Simulation summary

Sn7Pb6Si [R3m]
functional: N12
density of states within about 0.4 eV of the Fermi level: 0.228 states/eV per atom

PuAl₃ [Pm3̄m, #221]
functional: HSE03
remark: doubtful: the cells may be in different spin or electronic states, so their differences needn't come from the stated change
density of states within about 0.4 eV of the Fermi level: 0.585 states/eV per atom

Cr₃W₆Re₂ [C2/m, #12]
functional: HISS
density of states within about 0.4 eV of the Fermi level: 0.474 states/eV per atom

GdSn₃ [P4/mmm, #123], ε_[110] = -1.5%, uniaxial
functional: MS0
density of states within about 0.4 eV of the Fermi level: 0.503 states/eV per atom
largest spin moment on one atom: 6.919 μB

Nb2NiAl3 [P63/mmc], -2.4% biaxial strain in the (10-10) plane
functional: DFT-PBEsol
density of states within about 0.4 eV of the Fermi level: 0.438 states/eV per atom
energy relative to the unstrained cell: 21.40 meV/atom
mean in-plane stress, positive in tension: -9.945 GPa

MnCu₅Al [P4/mmm, #123]
functional: DFT-r2SCAN
remark: not the ground state
density of states within about 0.4 eV of the Fermi level: 0.384 states/eV per atom
shear modulus (Hill average): 28.60 GPa
Young's modulus (Hill average): 79.39 GPa
highest zone-centre vibration of the computed cell: 327.6 cm⁻¹
largest spin moment on one atom: 4.036 μB
Poisson's ratio (Hill average): 0.388

W₃GaC₂ [P6₃/mmc, #194], -0.8% equibiaxial strain in (0001)
functional: TASK
density of states within about 0.4 eV of the Fermi level: 0.567 states/eV per atom

Au3Ni5 [I-4m2], spins ferromagnetic
functional: BLYP
density of states within about 0.4 eV of the Fermi level: 1.459 states/eV per atom
spin polarisation near the Fermi level: -48.07 %
largest spin moment on one atom: 0.495 μB

V₁₁Mo [Immm, #71], ε_[010] = +1.5%, uniaxial
functional: rMS-RPBEl
density of states within about 0.4 eV of the Fermi level: 1.535 states/eV per atom

In₅AlP₃Sb₃ [Amm2, #38], ε_[010] = +2.4%, uniaxial
functional: r²SCAN+rVV10
density of states within about 0.4 eV of the Fermi level: 0.348 states/eV per atom

ordered HfZrMo₀.₇₅W₀.₂₅Ir [P4̄3m, #215]
functional: r²SCAN+SOC
density of states within about 0.4 eV of the Fermi level: 0.747 states/eV per atom

Ta₂MnPd₉ [I4/mmm, #139], ε_[100] = -1.2%, uniaxial
functional: r²SCAN+rVV10
remark: not the ground state
density of states within about 0.4 eV of the Fermi level: 0.480 states/eV per atom
spin polarisation near the Fermi level: 6.79 %
largest spin moment on one atom: 4.416 μB

NbNi₂ [P6₃/mmc, #194]
functional: DFT-r2SCAN
density of states within about 0.4 eV of the Fermi level: 1.300 states/eV per atom

Co₈BC₃ [C2/m, #12], alternating spin-up and spin-down (010) planes
functional: HSE12
density of states within about 0.4 eV of the Fermi level: 0.150 states/eV per atom
spin polarisation near the Fermi level: -17.57 %
largest spin moment on one atom: 1.672 μB

YSb₂ [P4/nmm, #129]
functional: DFT-PBEsol
density of states within about 0.4 eV of the Fermi level: 0.562 states/eV per atom
shear modulus (Hill average): 17.50 GPa
Young's modulus (Hill average): 48.38 GPa
elastic constant C11: 102.8 GPa
elastic constant C12: 68.21 GPa
elastic constant C13: 40.50 GPa

Sr₃MnFeO₇ [I4mm, #107]
functional: DFT-PBEsol
density of states within about 0.4 eV of the Fermi level: 0.237 states/eV per atom
spin polarisation near the Fermi level: -29.06 %
largest spin moment on one atom: 2.638 μB

RbAgF₃ [I4/mcm, #140]
functional: DFT-PBEsol
density of states within about 0.4 eV of the Fermi level: 0.265 states/eV per atom

LuSe5 [Cmcm]
functional: v2-sregTM
density of states within about 0.4 eV of the Fermi level: 0.478 states/eV per atom

Ta₇Pt₆ [R3̄m, #166]
functional: AM05
density of states within about 0.4 eV of the Fermi level: 0.704 states/eV per atom

CaRuPb2O6 [R-3], R-3 order with 57% unlike pairs
functional: r²SCAN+rVV10
density of states within about 0.4 eV of the Fermi level: 0.218 states/eV per atom
spin polarisation near the Fermi level: 77.66 %
largest spin moment on one atom: 1.340 μB

WSbS₅ [C2/c, #15]
functional: r²SCAN+SOC
density of states within about 0.4 eV of the Fermi level: 0.356 states/eV per atom

CrPt₄ [P1̄, #2], -3.6% biaxial (100) strain at constant perpendicular cell length
functional: DFT-r2SCAN
density of states within about 0.4 eV of the Fermi level: 1.026 states/eV per atom
largest spin moment on one atom: 2.816 μB

Cr₂CN [P6̄m2, #187]
functional: DFT-r2SCAN
density of states within about 0.4 eV of the Fermi level: 0.506 states/eV per atom

BaCrF6 [Fm-3m], spins up-up-down
functional: DFT-PBEsol
density of states within about 0.4 eV of the Fermi level: 0.523 states/eV per atom
spin polarisation near the Fermi level: 33.18 %
largest spin moment on one atom: 1.577 μB